Simulation summary

Mo3SeS2Te3, 2D sheet
functional: DFT-r2SCAN
remark: doubtful: the cell and its end members may not have kept one structure
energy of mixing from MoSeTe and MoSTe as such sheets: -3.306 meV/atom

Mo2SeSTe2, 2D sheet
functional: DFT-HSE06
remark: doubtful: it includes the strain energy of another functional's geometry
energy of mixing from MoSeTe and MoSTe as such sheets: -2.478 meV/atom